## Nb2CrMn (P4/mmm), neutral Nb vacancy, 32-atom cell
BEEF-vdW results
average DOS within approximately ±0.4 eV of the Fermi level: 1.048 states/eV per atom

## LaPtAl (Pnma), (001) surface, 15.6 Å film
DFT (PBEsol) results
γ_surf: 1.41 J m-2

## Ta₄Nb₂C₅ (C2/m, no. 12), substitutional chlorine impurity at the carbon site (Cl(C)) (site 3 of 3), Cl doping level: 20%
HSE06 hybrid DFT results
average DOS within approximately ±0.4 eV of the Fermi level: 0.321 states/eV per atom

## MgLa2Zn3Al4 (P-4m2), neutral Al vacancy (site 3 of 3), 30-atom cell, from the pure elements
DFT (PBEsol) results
E_f: 0.94 eV

## Ta₂NbVO₁₀ (Amm2, no. 38), neutral niobium on the tantalum site (Nb(Ta)) (site 1 of 2), 28-atom cell, chemical potentials of the pure elements
r2SCAN+D3(BJ)-ATM results
E_f: 0.63 eV

## Zr₆NiGa₂ (P6̄2m, no. 189), neutral gallium interstitial (Gaᵢ), cell size N_atoms = 27
r2SCAN meta-GGA results
average DOS within approximately ±0.4 eV of the Fermi level: 0.887 states/eV per atom

## Sn₂ZnO₃ (Pmn2₁, no. 31), 2D form, thickness 1 layer
HSE06+D3(BJ) results
remark: doubtful: it includes the strain energy of another functional's geometry
ΔEf: -1.12 eV/atom

## ZrFe4Si2 (P42/mnm), (001) surface, 9.2 Å film
MS-PBEl results
magnetic moment: 1.31 Bohr magnetons per atom

## Rb3MgH5 (I4/mcm), Zn substituting for Mg, 1 in 4
DFT (PBEsol) results
calculated widest gap in the density of states around EF: 2.840 eV
calculated electronic gap between occupied and empty levels: 2.840 eV

## TiPd4Al3 (R-3m), Zn substituting for Al (site 1 of 2), 1 in 12
PET-OMAD-S (machine-learned potential) results
ΔE_sub: 0.58 eV

## Sc₂InN₃(001) surface (P4/nmm, no. 129), 13.6 Å slab
vdW-DF2 results
remark: doubtful: it includes the strain energy of another functional's geometry
γ_surf: 0.42 J m-2

## Ti₈SiC₃ (R3̄m, no. 166), substitutional hafnium impurity at the titanium site (Hf(Ti)) (3-fold site), 1 in every 16 substituted
HSE06 hybrid DFT results
average DOS within approximately ±0.4 eV of the Fermi level: 0.420 states/eV per atom

## Ti₅Se₄ (I4/m, no. 87), substitutional sodium impurity at the titanium site (Na(Ti)) (7-fold site), Na doping level: 10%
v2-sregTM results
average DOS within approximately ±0.4 eV of the Fermi level: 0.788 states/eV per atom

## SrMgNiGa(112̄0) surface (R3m, no. 160), 8.5 Å slab
HSE06 hybrid DFT results
remark: doubtful: it includes the strain energy of another functional's geometry
γ_surf: 0.83 J m-2

## Cs₅CuBi₂(112̄0) surface (R3̄m, no. 166), 6.4 Å slab
r2SCAN meta-GGA results
γ_surf: 0.17 J m-2

## Ta₆RhSb (P4̄m2, no. 115)
LAK results
average DOS within approximately ±0.4 eV of the Fermi level: 0.650 states/eV per atom

## Ca₅InGa₂ (I4/mcm, no. 140), substitutional zinc impurity at the gallium site (Zn(Ga)), Zn doping level: 12.5%
HSE12s results
average DOS within approximately ±0.4 eV of the Fermi level: 0.612 states/eV per atom

## NbV₂W₃Mo₆(010) surface (Cmmm, no. 65), 14.0 Å slab
HSE06 hybrid DFT results
remark: doubtful: it includes the strain energy of another functional's geometry
γ_surf: 3.89 J m-2

## L12 ScAl₃ (Pm3̄m, no. 221), neutral aluminum vacancy (V(Al)), Sc-rich case, periodic cell with 32 atoms
DFT (PBEsol) results
E_f: 0.97 eV

## SbInSeTe₂ (R3m, no. 160), 2D form, 2-layer stack
PBEsol+D3(BJ) results
remark: doubtful
CBM depth below vacuum: 4.13 eV

## hexagonal YH₃O₃(0001) surface, 7.0 Å slab
HSE06 hybrid DFT results
CBM depth below vacuum: 1.05 eV

## TiRh₃ (Pm3̄m, no. 221), substitutional indium impurity at the titanium site (In(Ti)), 1 in every 8 substituted
HSE06 hybrid DFT results
average DOS within approximately ±0.4 eV of the Fermi level: 0.576 states/eV per atom

## Ca₂Nb₄Ir₃Pt (Amm2, no. 38)
DFT (PBEsol) results
polycrystalline shear wave velocity: 2.292 km/s
Debye temperature from elastic constants: 280.7 K

## Ti6Si2CF6 (P-31m)
r2SCAN+D3(BJ) results
remark: doubtful: the cell and its end members may not have kept one structure
mixing energy relative to Ti₂CF₂ and Ti₂SiF₂ in the P3̄m1 structure: 122.9 meV atom⁻¹